DFT results

r2SCAN+rVV10 with HSE06 band edges predicts that P213 CoSi(100) on Pbcn CaB2O4(101) (remark: this method failed a lab check: a barrier's change between two metals on one substrate) has an electron barrier height of 2.55 eV and a hole barrier height of 4.67 eV.